Computed values

1. amorphous SiO2 surface with 4.1 OH groups per nm², band of the Si-O stretch of OH bonded to Si (the 3rd highest in wavenumber of 3 such; one mode per cell) at the reacting site before the step O-H* + O-SiMe2(NMe2)* → (O)2SiMe2* + HNMe2 (earlier: SiMe2(NMe2)2 binds at O-H and loses NMe2 as HNMe2), lateral cell size 1.5 nm²: PBEsol (remark: not checked against measurements; one small patch, and a learned potential made the glass; rough, from few k-points) absolute IR intensity A per cell (E ∥ surface, both directions summed) 370 km/mol
2. a-In-Zn-O (cation ratio In:Zn = 5:1), In atom (bonded to 5 O; 3.89 Å from the defect) at interstitial H (charge -1; as H on metal; nearest metals In at 1.8 Å, In at 1.9 Å, In at 3.0 Å, In at 3.5 Å and Zn at 3.6 Å): LAK on r²SCAN geometries (remark: such values missed their lab check, which had only other elements; a learned potential made the glass; usually not the lowest form at this charge) ¹¹⁵In quadrupolar coupling constant C_Q 209 MHz
3. rutile GeO2 [P42/mnm], Os on Ge's site, charge +2, atom: O with 2 Ge at 1.90 to 1.97 Å and 1 Os at 1.92 Å, 1.9 Å from the defect: r²SCAN ΔSCF (remark: such values missed their lab check; less sure, as charge may have moved towards the hole) ΔEB(O 1s) relative to the perfect crystal 0.83 eV, screening contribution to the O 1s binding-energy shift with respect to the pristine crystal -0.83 eV
4. Ti(N(CH3)2)2Cl2 adsorbed on Al-terminated γ-TiAl(110) precovered with 3.7 N(CH3)2 per nm², simulation cell of 1.37 nm² in the surface plane: optB88-vdW//rev-vdW-DF2 (remark: the same calculation in rev-vdW-DF2 missed its lab check on clean surfaces; it binds differently on the clean surface) coverage-induced change in adsorption energy from the clean surface (positive if weaker) 1.57 eV
5. hydroxylated rutile SnO2(110), with 4.7 terminal OH and 4.7 bridging OH per nm², reaction O-Sn(iPr)(NMe2)2* + H2O → O-Sn(iPr)(NMe2)(OH)* + HNMe2 (co-reactant's ligand exchange; following O-H* + Sn(iPr)(NMe2)3 → O-Sn(iPr)(NMe2)2* + HNMe2; the grafted Sn is bonded to one O of the surface), 1.29 nm² cell: HSE06-D3(BJ)//r²SCAN+rVV10 (remark: r2SCAN+rVV10 missed its lab check on barriers; a lower path may exist; sensitive to the slab's thickness) activation energy with respect to the adsorbed reactant 0.52 eV, saddle-point energy relative to the separated reactants -0.13 eV
6. hydroxylated m-HfO2(-111) surface (OH coverage: 2.3 nm⁻² terminal, 2.3 nm⁻² bridging), band of the bend of OH bonded to Al and Hf (mixed with the Al-C stretch of CH2 bonded to Al and C; the lower in wavenumber of 2 such; one mode per cell) at the reacting site after the step O-H* + AlEt3 → O-AlEt2* + C2H6, lateral cell size 1.3 nm²: PBEsol (remark: such values missed their lab check in r2SCAN+rVV10; the product may have lower forms) ω_harm 569 cm^-1
7. bare α-Al2O3(0001), reaction SiH2(NHtBu)2 → SiH2(NHtBu)* + NHtBu* (dissociative adsorption), periodic cell with a 1.37 nm² cross section: r²SCAN+rVV10 (remark: not checked against measurements) ΔE from isolated reactants to the product in its lowest-energy configuration found -3.01 eV
8. amorphous As2Se3, one H2 molecule: PBE0-D3(BJ) on r²SCAN+rVV10 geometries (remark: not checked against measurements; a learned potential made the glass) ΔE_sol (free gas → lowest-energy site, negative if exothermic, median over 5 cells) -0.14 eV
9. CH4 on hydroxylated m-ZrO2 (-111) with 2.3 on-top OH, 2.3 bridging OH and 2.3 co-adsorbed H2O molecules per nm², associative (non-dissociative) adsorption at 0.75 nm⁻²: r²SCAN+rVV10 adsorbate charge state from Bader charge analysis (net charge, electron gain negative) 0.00 e, adsorption-induced vacuum level shift -0.09 eV
10. transition state for the gas-phase addition reaction MoOCl3 + SiH2Cl2 → Mo(SiH2ClO)Cl4, on the doublet potential energy surface: ωB97X-D3(BJ) magnitude of the imaginary wavenumber 167 cm^-1, sum of Hirshfeld charges on the atoms of the first reactant 0.03 e, excess of spin-up over spin-down electrons on the first reactant's atoms 0.98
11. the reaction HI* → H* + I* on Ru(0001) precovered with 2.9 PF3 per nm², 1.02 nm² cell: harmonic transition-state theory on rev-vdW-DF2 (remark: this method missed its lab check on clean surfaces' barriers; the saddle is mainly another motion than the bond's breaking) log10(kf/s⁻¹) at 200 °C 12.6, log10(kf/s⁻¹) at 300 °C 12.6, log10(kf/s⁻¹) at 400 °C 12.6, log10 of the site-normalized backward rate constant in s⁻¹ at unit coverages, 300 °C -5.5
12. thermal-mode ALD W on W(110) (precursor: WBr5, co-reactant: (CH3)2NNH2), doses: 10 Pa for 2 s then 100 Pa for 10 s, with 5 s purges: a mean-field microkinetic model on optB88-vdW//rev-vdW-DF2 (worse than guessing on published processes) (remark: this model missed its lab check; saturation is unsure, as dense layers rebuild the surface; no growth of W; that may be false, as this functional puts deposition too far uphill; the outcome rests on a by-product's vapour pressure, which is very unsure) net growth per cycle of tungsten at a deposition temperature of 200 °C 0.00 atoms/nm²
13. H-covered Si(100)-(2×1) at 1 ML (one H per dimer atom), reaction Si-H* + MnCp2 → Si-Mn(C5H5)* + CpH (ligand exchange on a hydrogen-ended surface), 1.18 nm² slab cell: rev-vdW-DF2//r²SCAN+rVV10 (remark: not checked against measurements; a higher saddle may lie on the way; a spin crossing wasn't calculated; its electronic state is in doubt; the path was followed in a higher electronic state; the saddle covers only a later part of the step) activation energy with respect to the adsorbed reactant 1.00 eV, saddle-point energy relative to the separated reactants -0.64 eV, energetic span δE, max(Ej − Ei) with state j after state i, desorption included 1.75 eV
14. Ga7AlAs8 [F-43m, No. 216], Ti substituting for Al, atomically ordered alloy: r²SCAN with HSE06 band edges (remark: spin-orbit coupling matters here, and is left out; less sure for a partly filled d or f shell; this method missed its lab check) (+/0) donor level above the valence band 0.62 eV, (+/0) donor level below the conduction band 0.86 eV, (0/−) acceptor level above the valence band 1.25 eV, (0/−) acceptor level below the conduction band 0.23 eV
15. InGaZnO4 in the amorphous state, reaction Ga-O + H2O → Ga-OH + H-O of one molecule with one Ga-O bond, at a representative 1.84 Å Ga–O bond, with the attacked Ga coordinated by 4 O, and the leaving O by 2 Ga and 1 Zn at 115° and 122° to that bond: transition-state theory on r²SCAN+rVV10 (remark: not checked against measurements; a learned potential made the glass; other bonds change too; the search is unsure in glasses with a metal; the attacked bond doesn't fully break; a higher saddle may lie on the way; no tunnelling or back reaction) reaction rate per bond at 400 °C in equilibrium with a gas reservoir at 1 bar (log10 of the value in s⁻¹) -6.8, reaction rate per bond at 900 °C in equilibrium with a gas reservoir at 1 bar (log10 of the value in s⁻¹) -1.9
16. O interstitial near the amorphous HfO2/amorphous InGa3Zn2O8 interface, 1.0 Å from interface 2 inside amorphous InGa3Zn2O8, coordinated by 1 Hf + 1 In + 2 O in the +2 charge state and by 2 Hf + 1 In in the -2 state: HSE06 (remark: one site in one model) net spin magnetic moment in charge state +1 1 μ_B, nearest-neighbour distance of the O atom (O–O), q = +1 1.291 Å, Q(O) from IAO analysis, charge state +1 -0.20 e, maximum on-site spin moment from Hirshfeld partitioning, on O, charge state +1 0.47 μ_B
17. RuO2 (ruthenium dioxide) [P4_2/mnm, No. 136], interstitial B diffusion, 3D migration, highest saddle point, B with 4 O neighbours, host Ru atoms relaxed off-site: r²SCAN (remark: run without spin, though r2SCAN would give the crystal moments; rough, from a coarse k-mesh) relaxation volume ΔV_rel 6.4 Å³
18. gas-phase dissociative ionization e⁻ + MgCl(OSiMe3) → MgCl⁺ + OSiMe3 + 2 e⁻: CCSD(T)//ωB97X-D3(BJ) (remark: not checked against measurements) thermodynamic threshold (T = 0 K) 12.81 eV
19. the reaction Rh(hfac)(CO)2* → Rh(CO)2* + hfac* on Rh(211) precovered with 5.6 Al per nm², 1.78 nm² cell, hfac: hexafluoroacetylacetonate: optB88-vdW//rev-vdW-DF2 (remark: the same calculation in rev-vdW-DF2 missed its lab check on clean surfaces' barriers; DFT didn't follow the whole path) transition-state energy referenced to the vapour-phase reactant -3.48 eV
20. wurtzite ZnO [P63mc], N on O's site next to Na on Zn's site, charge +2, spin 1, about C1 symmetry, nucleus: O with 4 Zn at 1.93 to 1.98 Å, 2.99 Å from the atom with the most spin: HSE06 Fermi contact hyperfine coupling a_iso of ¹⁷O -3.05 MHz, A_dip(¹⁷O) (A∥ = A_iso + 2A_dip) -1.40 MHz, eQV_zz/h at the ¹⁷O nucleus -0.62 MHz, η_EFG 0.27, spin-up minus spin-down electron count in the atom's Voronoi cell 0.014 electrons, l = 0 projected spin population in the atom's PAW sphere 0.001 electrons
21. clean (110) surface of molybdenum, band of the symmetric N-H stretch of NH2 bonded to two Mo (one mode per cell) at the reacting site after the step NH3 → NH2* + H* (NH3 dissociates at a bond to H), lateral cell size 1.1 nm²: r²SCAN+rVV10 (remark: not checked against measurements; the product may have lower forms) IR intensity per cell with the field normal to the surface 1.7 km/mol
22. (111) face of bare platinum, ordered monolayer of the amine C4H11N (R-NH2 → RNH2*, R = butyl), 3.75 molecules/nm², 1 per cell: rev-vdW-DF2 (remark: this kind of calculation missed its lab check) d_SAM (top uncoated-surface atom to top adsorbate atom, excl. H) 5.0 Å
23. dissociation of adsorbed H2O into adsorbed OH and H on CH2CHCH2-precovered Ir(111) (2.9 CH2CHCH2 per nm²), simulation cell of 1.03 nm² in the surface plane: r²SCAN+rVV10//rev-vdW-DF2 (remark: not checked against measurements) reaction energy relative to isolated adsorbed species, without coadsorbate interactions -0.23 eV
24. amorphous ZrF4, reaction Zr* + 4 F* + 2 H2(g) → Zr vacancy + ZrH2F2(g) + 2 HF(g) at a top Zr atom (originally bonded to 6 F), 1.39 nm² cell: HSE06-D3(BJ)//r²SCAN+rVV10 (remark: r2SCAN+rVV10 missed its lab check on which materials etch; one site of one small amorphous model) energy change of the overall reaction per etched atom 6.99 eV